[r2SCAN] YUPt6 in P4/mmm: states at the Fermi level = 0.62 per eV per atom
[r2SCAN] Cu4NiSc5 in P4/mmm, #123: states at the Fermi level = 0.62 per eV per atom
[r2SCAN] InLa4Ge3 in Pmm2, #25: states at the Fermi level = 0.57 per eV per atom
[r2SCAN] Zr6TaRh5 in Immm: states at the Fermi level = 0.76 per eV per atom
[r2SCAN] RhCoTiGe in F-43m, #216: states at the Fermi level = 0.13 per eV per atom
[r2SCAN] Al3IrSc3Ge2 in P-62m, #189: states at the Fermi level = 0.27 per eV per atom
[r2SCAN] InBa2Si in Amm2, #38: states at the Fermi level = 0.52 per eV per atom
[r2SCAN] Pt8InGa2 in C2/m: states at the Fermi level = 0.57 per eV per atom
[r2SCAN] CuGa2Se4 in P-42m: states at the Fermi level = 0.58 per eV per atom
[r2SCAN] Zn23La6Ge in Fm-3m, #225: states at the Fermi level = 0.37 per eV per atom
[r2SCAN] Ga3Ni2Mg4 in C2/m, #12: states at the Fermi level = 0.30 per eV per atom
[r2SCAN] Cu2Ca2Ge3 in Cmcm, #63: states at the Fermi level = 0.31 per eV per atom
[r2SCAN] AlAu4 in Cmmm, #65: states at the Fermi level = 0.27 per eV per atom
[r2SCAN] Ga5CuZr in P4/mmm, #123: states at the Fermi level = 0.35 per eV per atom
[r2SCAN] Co3Zr2Ge in R-3m, #166: states at the Fermi level = 0.62 per eV per atom
[r2SCAN] Zr2Mg2Sc in I4/mmm, #139: states at the Fermi level = 0.93 per eV per atom
[r2SCAN] NiLaSb in P6_3mc, #186: states at the Fermi level = 0.33 per eV per atom
[r2SCAN] PdRh3Ca2As4 in P-4m2, #115: states at the Fermi level = 0.58 per eV per atom
[r2SCAN] AlPt2Li4Ge in P-4m2, #115: states at the Fermi level = 0.31 per eV per atom
[r2SCAN] TiCuSr2Se5 in Cmc2_1, #36: states at the Fermi level = 0.45 per eV per atom
[r2SCAN] Fe4InSb12 in Im-3: states at the Fermi level = 0.21 per eV per atom
[r2SCAN] Ca3Zn9Al2 in Immm: states at the Fermi level = 0.38 per eV per atom
[r2SCAN] Al6PdIr5 in Cmmm, #65: states at the Fermi level = 0.29 per eV per atom
[r2SCAN] Ga2CuNiLa in P4/nmm, #129: states at the Fermi level = 0.76 per eV per atom